{"formula": "amorphous In-Ga-Zn-O (In:Ga:Zn = 2:3:1)", "case": "O atom (bonded to 2 In and 1 Ga; 3.51 Å from the defect) at an O vacancy (charge +2; the missing O was bonded to 1 In, 1 Ga and 1 Zn; nearest metals Zn at 1.7 Å, Ga at 1.9 Å, In at 2.3 Å, Ga at 3.5 Å and Ga at 3.8 Å)", "xc": "HSE06 on r2SCAN geometries", "remark": "such values missed their lab check; a learned potential made the glass", "nuclear quadrupole coupling constant C_Q of ¹⁷O [MHz]": 5.11}
{"formula": "amorphous In-Ga-Zn-O (In:Ga:Zn = 1:4:1)", "case": "O atom (bonded to 3 Ga at 1.83 to 1.96 Å), pristine, quenched model 4", "xc": "LAK on r2SCAN geometries", "remark": "such values missed their lab check; a learned potential made the glass", "nuclear quadrupole coupling constant C_Q of ¹⁷O [MHz]": 6.09}
{"formula": "amorphous oxide of Ga and Zn in the atomic ratio 1:2", "case": "O atom (bonded to 1 Ga and 2 Zn; 2.51 Å from the defect) at interstitial H (charge -1; as a hydroxyl; nearest metals Zn at 2.5 Å, Zn at 2.6 Å, Ga at 2.7 Å, Zn at 2.7 Å and Ga at 2.7 Å)", "xc": "LAK on r2SCAN geometries", "remark": "such values missed their lab check; a learned potential made the glass; metals trap two of the electrons, and in HSE06 such forms are almost never as stable as charge +1; includes a lasting rearrangement of the glass", "nuclear quadrupole coupling constant C_Q of ¹⁷O [MHz]": 4.17}
{"formula": "amorphous oxide of In and Ga in the atomic ratio 1:2", "case": "O atom (bonded to 1 In and 2 Ga; 3.99 Å from the defect) at an O vacancy (charge +2; the missing O was bonded to 3 Ga; nearest metals Ga at 1.9 Å, Ga at 2.1 Å, Ga at 2.4 Å, Ga at 3.1 Å and In at 3.3 Å)", "xc": "HSE06 on r2SCAN geometries", "remark": "such values missed their lab check; a learned potential made the glass", "nuclear quadrupole coupling constant C_Q of ¹⁷O [MHz]": 5.19}
{"formula": "amorphous oxide of Ga and Zn in the atomic ratio 5:1", "case": "O atom (bonded to 2 Ga and 1 Zn; 3.88 Å from the defect) at interstitial H (charge -1; as H on metal; nearest metals Ga at 1.7 Å, Ga at 1.8 Å, Ga at 2.8 Å, Ga at 3.0 Å and Ga at 3.6 Å)", "xc": "LAK on r2SCAN geometries", "remark": "such values missed their lab check; a learned potential made the glass; usually not the lowest form at this charge; includes a lasting rearrangement of the glass", "nuclear quadrupole coupling constant C_Q of ¹⁷O [MHz]": 5.04}
{"formula": "amorphous In-Zn oxide (In:Zn = 5:1)", "case": "O atom (bonded to 4 In; 3.79 Å from the defect) at an O vacancy (charge 0; the missing O was bonded to 4 In; nearest metals In at 1.9 Å, In at 2.3 Å, In at 2.5 Å, In at 2.7 Å and Zn at 3.1 Å)", "xc": "LAK on r2SCAN geometries", "remark": "such values missed their lab check; a learned potential made the glass; it may ionize in a larger cell", "nuclear quadrupole coupling constant C_Q of ¹⁷O [MHz]": -2.86}
{"formula": "amorphous Ga-Zn oxide (Ga:Zn = 1:5)", "case": "O atom (bonded to 1 Ga and 3 Zn; 3.10 Å from the defect) at an O vacancy (charge 0; the missing O was bonded to 4 Zn; nearest metals Zn at 1.5 Å, Zn at 1.8 Å, Zn at 1.9 Å, Zn at 2.5 Å and Zn at 3.3 Å)", "xc": "HSE06 on r2SCAN geometries", "remark": "such values missed their lab check; a learned potential made the glass", "nuclear quadrupole coupling constant C_Q of ¹⁷O [MHz]": 3.81}
{"formula": "amorphous oxide of In and Ga in the atomic ratio 1:5", "case": "O atom (bonded to 3 Ga; 3.80 Å from the defect) at an O vacancy (charge 0; the missing O was bonded to 1 In and 2 Ga; nearest metals Ga at 1.6 Å, Ga at 2.1 Å, In at 2.2 Å, Ga at 3.0 Å and Ga at 3.3 Å)", "xc": "HSE06 on r2SCAN geometries", "remark": "such values missed their lab check; a learned potential made the glass", "nuclear quadrupole coupling constant C_Q of ¹⁷O [MHz]": 5.03}